DFT results

According to HSE06, a (110) film of InSb (about 8 Å thick, with P for the outermost Sb) has a calculated band gap of 0.00 eV.